{"formula": "Rh1 Sb1 Se1", "sg": "No. 198", "case": "hole transport", "xc": "r²SCAN with spin–orbit coupling", "remark": "The undoped crystal's own electrons and holes change the coefficient by 10 μV/K or more up to 10¹⁹ per cm³ at 900 K, and the second set's often at heavier doping and lower temperature too. Those values hang on the gap, and on giving electrons and holes the same relaxation time. r2SCAN usually makes a gap too narrow. HSE06 gives these bands a gap of 1.13 eV", "highest power factor over relaxation time (300 K) [×10¹⁰ W/(m K² s)]": 25, "highest power factor over relaxation time (600 K) [×10¹⁰ W/(m K² s)]": 59, "highest power factor over relaxation time (900 K) [×10¹⁰ W/(m K² s)]": 80}
{"formula": "Cd4SeS3", "sg": "R3m", "case": "electrons", "xc": "r²SCAN with spin–orbit coupling", "highest power factor over relaxation time (300 K) [×10¹⁰ W/(m K² s)]": 1.5, "highest power factor over relaxation time (600 K) [×10¹⁰ W/(m K² s)]": 4.1, "highest power factor over relaxation time (900 K) [×10¹⁰ W/(m K² s)]": 7.3}
{"formula": "Sr2In2O5", "sg": "C2/m", "case": "holes", "xc": "HSE06 with spin–orbit coupling", "highest power factor over relaxation time (300 K) [×10¹⁰ W/(m K² s)]": 14, "highest power factor over relaxation time (600 K) [×10¹⁰ W/(m K² s)]": 33, "highest power factor over relaxation time (900 K) [×10¹⁰ W/(m K² s)]": 42}
{"formula": "Ba2 Ge1 S4", "sg": "No. 11", "case": "conduction electrons", "xc": "r²SCAN with spin–orbit coupling", "highest power factor over relaxation time (300 K) [×10¹⁰ W/(m K² s)]": 7.9, "highest power factor over relaxation time (600 K) [×10¹⁰ W/(m K² s)]": 15, "highest power factor over relaxation time (900 K) [×10¹⁰ W/(m K² s)]": 22}
{"formula": "CoPdP", "sg": "P4/nmm", "case": "electrons", "xc": "r²SCAN with spin–orbit coupling", "remark": "The undoped crystal's own electrons and holes change the coefficient by 10 μV/K or more up to 10²¹ per cm³ at 300 K, up to 10²¹ at 600 K and up to 10²¹ at 900 K, and the second set's often at heavier doping and lower temperature too. Those values hang on the overlap, and on giving electrons and holes the same relaxation time. r2SCAN can close a real gap. HSE06 gives these bands no gap", "highest power factor over relaxation time (300 K) [×10¹⁰ W/(m K² s)]": 14, "highest power factor over relaxation time (600 K) [×10¹⁰ W/(m K² s)]": 31, "highest power factor over relaxation time (900 K) [×10¹⁰ W/(m K² s)]": 32}
{"formula": "ordered GeTe0.5Se0.5", "sg": "No. 6", "case": "conduction electrons", "xc": "HSE06 with spin–orbit coupling", "highest power factor over relaxation time (with a coefficient of at least 100 microvolt per K, 600 K) [×10¹⁰ W/(m K² s)]": 16, "highest power factor over relaxation time (with a coefficient of at least 100 microvolt per K, 900 K) [×10¹⁰ W/(m K² s)]": 55}
{"formula": "Ag1 La1 S2 Se1 Sr1", "sg": "No. 63", "case": "hole transport", "xc": "HSE06 with spin–orbit coupling", "highest power factor over relaxation time (300 K) [×10¹⁰ W/(m K² s)]": 7.9, "highest power factor over relaxation time (600 K) [×10¹⁰ W/(m K² s)]": 20, "highest power factor over relaxation time (900 K) [×10¹⁰ W/(m K² s)]": 31}
{"formula": "hafnium disulfide", "sg": "No. 194", "case": "hole transport", "xc": "r²SCAN with spin–orbit coupling", "remark": "The undoped crystal's own electrons and holes change the coefficient by 10 μV/K or more up to 10¹⁸ per cm³ at 900 K, and the second set's often at heavier doping and lower temperature too. Those values hang on the gap, and on giving electrons and holes the same relaxation time. r2SCAN usually makes a gap too narrow. HSE06 gives these bands a gap of 1.82 eV", "highest power factor over relaxation time (300 K) [×10¹⁰ W/(m K² s)]": 27, "highest power factor over relaxation time (600 K) [×10¹⁰ W/(m K² s)]": 51, "highest power factor over relaxation time (900 K) [×10¹⁰ W/(m K² s)]": 72}
{"formula": "CuBC4N4", "sg": "P-43m", "case": "electrons", "xc": "HSE06 with spin–orbit coupling", "highest power factor over relaxation time (300 K) [×10¹⁰ W/(m K² s)]": 24, "highest power factor over relaxation time (600 K) [×10¹⁰ W/(m K² s)]": 42, "highest power factor over relaxation time (900 K) [×10¹⁰ W/(m K² s)]": 48}
{"formula": "AgGa5Se4S4", "sg": "P-42m", "case": "electrons", "xc": "HSE06 with spin–orbit coupling", "highest power factor over relaxation time (with a coefficient of at least 100 microvolt per K, 300 K) [×10¹⁰ W/(m K² s)]": 1.8, "highest power factor over relaxation time (with a coefficient of at least 100 microvolt per K, 600 K) [×10¹⁰ W/(m K² s)]": 7.4, "highest power factor over relaxation time (with a coefficient of at least 100 microvolt per K, 900 K) [×10¹⁰ W/(m K² s)]": 28}
{"formula": "half-Heusler VCoSn", "case": "conduction electrons", "xc": "r²SCAN with spin–orbit coupling", "remark": "The undoped crystal's own electrons and holes change the coefficient by 10 μV/K or more up to 10¹⁸ per cm³ at 600 K and up to 10¹⁹ at 900 K, and the second set's often at heavier doping and lower temperature too. Those values hang on the gap, and on giving electrons and holes the same relaxation time", "highest power factor over relaxation time (300 K) [×10¹⁰ W/(m K² s)]": 11, "highest power factor over relaxation time (600 K) [×10¹⁰ W/(m K² s)]": 34, "highest power factor over relaxation time (900 K) [×10¹⁰ W/(m K² s)]": 53}
{"formula": "Nb2 O10 Ti1 U1", "sg": "No. 70", "case": "conduction electrons", "xc": "HSE06 with spin–orbit coupling", "remark": "The electrons are so heavy that they may hop rather than move in bands, which the calculation assumes", "highest power factor over relaxation time (300 K) [×10¹⁰ W/(m K² s)]": 2.6, "highest power factor over relaxation time (600 K) [×10¹⁰ W/(m K² s)]": 1.7, "highest power factor over relaxation time (900 K) [×10¹⁰ W/(m K² s)]": 1.2}
{"formula": "In2 S1 Sn1", "sg": "No. 122", "case": "conduction electrons", "xc": "HSE06 with spin–orbit coupling", "highest power factor over relaxation time (with a coefficient of at least 100 microvolt per K, 900 K) [×10¹⁰ W/(m K² s)]": 3.7}
{"formula": "Ba2 O21 Ta6 Te2", "sg": "No. 12", "case": "hole transport", "xc": "HSE06 with spin–orbit coupling", "highest power factor over relaxation time (300 K) [×10¹⁰ W/(m K² s)]": 12, "highest power factor over relaxation time (600 K) [×10¹⁰ W/(m K² s)]": 18, "highest power factor over relaxation time (900 K) [×10¹⁰ W/(m K² s)]": 20}
{"formula": "zinc hexafluorostannate", "sg": "No. 148", "case": "conduction electrons", "xc": "HSE06 with spin–orbit coupling", "highest power factor over relaxation time (300 K) [×10¹⁰ W/(m K² s)]": 3.1, "highest power factor over relaxation time (600 K) [×10¹⁰ W/(m K² s)]": 8.6, "highest power factor over relaxation time (900 K) [×10¹⁰ W/(m K² s)]": 15}
{"formula": "potassium tetrabromozincate", "sg": "No. 11", "case": "hole transport", "xc": "r²SCAN with spin–orbit coupling", "highest power factor over relaxation time (300 K) [×10¹⁰ W/(m K² s)]": 10, "highest power factor over relaxation time (600 K) [×10¹⁰ W/(m K² s)]": 22, "highest power factor over relaxation time (900 K) [×10¹⁰ W/(m K² s)]": 26}